Simulation summary

Fe2Hf3Si4 (C2/m), neutral Fe-on-Si antisite (next to 1 Fe and 2 Si), 36-atom cell / HISS / spin polarization near the Fermi level: -7.26 % / maximum spin magnetic moment on a single atom: 2.626 Bohr magnetons
Sc₂ZrCo₃ (P3̄m1, no. 164) / DFT (PBEsol) / spin polarization near the Fermi level: 14.75 % / maximum spin magnetic moment on a single atom: 0.633 Bohr magnetons
Sr₂FeNiO₆ (Fm3̄m, no. 225) / DFT (r2SCAN) (remark: doubtful) / spin polarization near the Fermi level: -15.40 %
MnFeSi2 (P4/mmm), neutral Mn-on-Fe antisite, 32-atom cell / r2SCAN+rVV10 / spin polarization near the Fermi level: -42.11 % / net spin magnetic moment per cell: 5.935 Bohr magnetons / maximum spin magnetic moment on a single atom: 1.886 Bohr magnetons
(111) CrIr₃ surface (Pm3̄m, no. 221), 6.5 Å thick layer / HISS (remark: doubtful) / spin polarization near the Fermi level: 23.96 %
(110) CoNi₂Cu₂Al₅ surface (P4mm, no. 99), 8.2 Å thick layer / DFT (r2SCAN) (remark: doubtful) / spin polarization near the Fermi level: 1.92 %
KCeSe₄ (P4/nbm, no. 125) / DFT (PBEsol) / spin polarization near the Fermi level: 62.77 % / maximum spin magnetic moment on a single atom: 0.733 Bohr magnetons
(111) Co₃Ni surface (Pm3̄m, no. 221), 8.0 Å thick layer / DFT (LDA) (remark: doubtful) / spin polarization near the Fermi level: -72.04 %
La₂FeZnC (P4/mmm, no. 123), Cd_Zn, substitution level 1/6 / DFT (r2SCAN) / spin polarization near the Fermi level: -11.72 % / net spin magnetic moment per cell: 4.942 Bohr magnetons / maximum spin magnetic moment on a single atom: 1.679 Bohr magnetons
TiAu4 (C2/m), Ru substituting for Ti, 1 in 6 / DFT (r2SCAN) / spin polarization near the Fermi level: 10.46 %
Fe7Ir (I4/mmm), (100) surface, 8.0 Å film / DFT (r2SCAN) (remark: doubtful) / spin polarization near the Fermi level: -70.60 %
HoAu2In (Fm-3m), (110) surface, 4.9 Å film / DFT (PBEsol) / spin polarization near the Fermi level: -73.76 % / maximum spin magnetic moment on a single atom: 3.457 Bohr magnetons
L12 TiPd₃ (Pm3̄m, no. 221), vanadium atom occupying a titanium lattice site, substitution level 1/8 / DFT (PBEsol) / spin polarization near the Fermi level: 30.02 % / maximum spin magnetic moment on a single atom: 1.668 Bohr magnetons
Pd₃Ni, (0001) thin film, ca. 9 Å thick, outermost palladium exchanged for platinum / DFT (LDA) / spin polarization near the Fermi level: -57.50 % / maximum spin magnetic moment on a single atom: 0.911 Bohr magnetons
NiAl2O4 (Fd-3m), Co substituting for Ni, 25% Co / GAM / spin polarization near the Fermi level: -100 % / net spin magnetic moment per cell: 9 Bohr magnetons / maximum spin magnetic moment on a single atom: 2.608 Bohr magnetons
Hf2TiCrN4 (I-4m2) / DFT (r2SCAN) / spin polarization near the Fermi level: 23.90 % / maximum spin magnetic moment on a single atom: 2.806 Bohr magnetons
(110) Y₂CoAg surface (P4/mmm, no. 123), 7.1 Å thick layer / DFT (r2SCAN) / spin polarization near the Fermi level: -19.24 % / maximum spin magnetic moment on a single atom: 1.413 Bohr magnetons
VRu, (110) thin film, ca. 13 Å thick, outermost ruthenium exchanged for copper / DFT (r2SCAN) / spin polarization near the Fermi level: 58.98 % / maximum spin magnetic moment on a single atom: 2.068 Bohr magnetons
(100) SrCo₂Ga₂ surface (I4/mmm, no. 139), 6.2 Å thick layer / DFT (PBEsol) (remark: doubtful) / spin polarization near the Fermi level: -55.02 %
Fe3PtNi2 (P4/mmm), (110) surface, 7.3 Å film / hybrid DFT (HSE06) (remark: doubtful) / spin polarization near the Fermi level: -10.86 %
TaRu2Fe (Fm-3m), neutral Ru vacancy, 32-atom cell / DFT (r2SCAN) / spin polarization near the Fermi level: -23.10 % / net spin magnetic moment per cell: 35.97 Bohr magnetons / maximum spin magnetic moment on a single atom: 3.422 Bohr magnetons
VNbMo₂O₁₀ (P4mm, no. 99), neutral Cᵢ, 28-atom supercell / DFT (r2SCAN) (remark: doubtful) / spin polarization near the Fermi level: -22.53 % / net spin magnetic moment per cell: 0.453 Bohr magnetons
AuCr₄GaS₈ (F4̄3m, no. 216), Co_Au, substitution level 1/4 / DFT (PBEsol) (remark: not the ground state; doubtful) / spin polarization near the Fermi level: 12.80 %
CrAl₄, (101) thin film, film thickness ca. 12 Å, Miller indices {215} referred to the underlying tetragonal lattice / DFT (PBEsol) (remark: doubtful) / spin polarization near the Fermi level: -9.06 %